formula; symmetry; case; functional; remark; result
melt-quenched amorphous LaAlO3; -; interstitial copper atom, mean over sites; HSE06 hybrid DFT; "this method failed its lab check; a learned potential made the glass"; (+2/+3) CTL above the VBM 0.62 eV
ScPdAgAu; No. 119; -; r2SCAN meta-GGA; -; "Au-site Vzz 2.86 ×10²¹ V/m²; asymmetry parameter of the electric field gradient at Au 0.00"